Simulation summary

Task: estimate the r2SCAN meta-GGA result for a Ca₃Sb gate electrode on ZrO₂ (remark: a learned potential made the glass; this method failed a lab check: effective work function on HfO₂).
Answer: effective work function 3.574 eV

Q: What does r2SCAN meta-GGA give for SrTl on amorphous HfO2 (remark: a learned potential made the glass; this method failed a lab check: effective work function on HfO₂)?
A: The effective work function is 3.324 eV.

Task: estimate the r2SCAN meta-GGA result for a crystalline Zr₃MoN₄ gate electrode on HfSiO₄ (remark: a learned potential made the glass; this method failed its lab check).
Answer: effective work function 3.981 eV

Q: What does r2SCAN meta-GGA give for a crystalline ZrAlN₂ gate electrode on Al₂O₃ (remark: a learned potential made the glass; this method failed its lab check)?
A: The effective work function is 3.149 eV.

Task: estimate the r2SCAN meta-GGA result for a crystalline TaTiC₂ gate electrode on ZrO₂, with 2 O/nm² at the interface (remark: a learned potential made the glass; this method failed its lab check).
Answer: effective work function 5.116 eV

Task: estimate the r2SCAN meta-GGA result for a crystalline AlMo gate electrode on HfSiO₄, with 4.5 O/nm² at the interface (remark: a learned potential made the glass; this method failed its lab check).
Answer: effective work function 4.123 eV

Q: What does r2SCAN meta-GGA give for a crystalline AlRe gate electrode on HfO₂, with 2 O/nm² at the interface (remark: a learned potential made the glass; this method failed its lab check)?
A: The effective work function is 3.894 eV.

Task: estimate the r2SCAN meta-GGA result for a Ta₃Pt gate electrode on ZrO₂ (remark: a learned potential made the glass; this method failed a lab check: effective work function on HfO₂).
Answer: effective work function 3.907 eV

Q: What does r2SCAN meta-GGA give for a largely disordered LuPt gate electrode on Al₂O₃ (remark: a learned potential made the glass; this method failed its lab check)?
A: The effective work function is 3.534 eV.

Task: estimate the r2SCAN meta-GGA result for a Ti₃Ta gate electrode on HfSiO₄ (remark: a learned potential made the glass; this method failed a lab check: effective work function on HfO₂).
Answer: effective work function 4.158 eV

Q: What does r2SCAN meta-GGA give for a crystalline Mg gate electrode on ZrO₂ (remark: a learned potential made the glass; this method failed its lab check)?
A: The effective work function is 3.400 eV.

Task: estimate the r2SCAN meta-GGA result for a crystalline Hf₃WC₄ gate electrode on HfO₂ (remark: a learned potential made the glass; this method failed its lab check).
Answer: effective work function 4.090 eV

Task: estimate the r2SCAN meta-GGA result for an Ag₃Ru gate electrode on Al₂O₃ (remark: a learned potential made the glass; this method failed a lab check: effective work function on HfO₂).
Answer: effective work function 4.200 eV

Task: estimate the r2SCAN meta-GGA result for W3Rh on amorphous HfSiO4 (remark: a learned potential made the glass; this method failed a lab check: effective work function on HfO₂).
Answer: effective work function 4.554 eV

Task: estimate the r2SCAN meta-GGA result for a HfIr gate electrode on Al₂O₃ (remark: a learned potential made the glass; this method failed a lab check: effective work function on HfO₂).
Answer: effective work function 4.090 eV

Task: estimate the r2SCAN meta-GGA result for a largely disordered MoTl gate electrode on ZrO₂, with 4.5 O/nm² at the interface (remark: a learned potential made the glass; this method failed its lab check).
Answer: effective work function 4.557 eV

Task: estimate the r2SCAN meta-GGA result for MnTc on amorphous ZrO2 (remark: a learned potential made the glass; this method failed a lab check: effective work function on HfO₂).
Answer: effective work function 4.183 eV

Q: What does r2SCAN meta-GGA give for a crystalline Rh gate electrode on Al₂O₃, with 2 O/nm² at the interface (remark: a learned potential made the glass; this method failed its lab check)?
A: The effective work function is 5.263 eV.

Q: What does r2SCAN meta-GGA give for a crystalline Mo₃Nb gate electrode on HfO₂, with 4.5 O/nm² at the interface (remark: a learned potential made the glass; this method failed its lab check)?
A: The effective work function is 4.171 eV.

Q: What does r2SCAN meta-GGA give for an Au₃Ir gate electrode on SiO₂ (remark: a learned potential made the glass)?
A: The effective work function is 4.814 eV, the work function of the parted electrode is 5.088 eV and the unrelaxed work of separation is 0.127 J/m².

Q: What does r2SCAN meta-GGA give for a largely disordered PdZr gate electrode on HfO₂ (remark: a learned potential made the glass; this method failed its lab check)?
A: The effective work function is 3.618 eV.

Q: What does r2SCAN meta-GGA give for Mo3La on amorphous Al2O3 (remark: a learned potential made the glass; this method failed a lab check: effective work function on HfO₂)?
A: The effective work function is 3.354 eV.

Task: estimate the r2SCAN meta-GGA result for a W₃Ta gate electrode on SiO₂ (remark: a learned potential made the glass).
Answer: effective work function 4.164 eV and work function of the parted electrode 4.116 eV

Q: What does r2SCAN meta-GGA give for a largely disordered Be₃Ta gate electrode on HfO₂, with 2 O/nm² at the interface (remark: a learned potential made the glass; this method failed its lab check)?
A: The effective work function is 3.817 eV.

Task: estimate the r2SCAN meta-GGA result for Tl3Nb on amorphous ZrO2 (remark: a learned potential made the glass; this method failed a lab check: effective work function on HfO₂).
Answer: effective work function 3.967 eV

Q: What does r2SCAN meta-GGA give for an Y₃Mo gate electrode on SiO₂ (remark: a learned potential made the glass)?
A: The effective work function is 3.068 eV and the work function of the parted electrode is 2.844 eV.

Task: estimate the r2SCAN meta-GGA result for a crystalline Ag₃Pt gate electrode on ZrO₂, with 4.5 O/nm² at the interface (remark: a learned potential made the glass; this method failed its lab check).
Answer: effective work function 5.859 eV

Task: estimate the r2SCAN meta-GGA result for a Co₃Fe gate electrode on ZrO₂ (remark: a learned potential made the glass; this method failed a lab check: effective work function on HfO₂).
Answer: effective work function 4.287 eV

Task: estimate the r2SCAN meta-GGA result for an Ir₃Co gate electrode on HfO₂ (remark: a learned potential made the glass; this method failed a lab check: effective work function on HfO₂).
Answer: effective work function 4.687 eV

Q: What does r2SCAN meta-GGA give for a Ti₃Pt gate electrode on HfO₂ (remark: a learned potential made the glass; this method failed a lab check: effective work function on HfO₂)?
A: The effective work function is 3.638 eV.

Task: estimate the r2SCAN meta-GGA result for crystalline Hf3WC4 on amorphous Al2O3 (remark: a learned potential made the glass; this method failed its lab check).
Answer: effective work function 3.818 eV

Q: What does r2SCAN meta-GGA give for a crystalline HfNbN₂ gate electrode on Al₂O₃, with 4.5 O/nm² at the interface (remark: a learned potential made the glass; this method failed its lab check)?
A: The effective work function is 4.705 eV.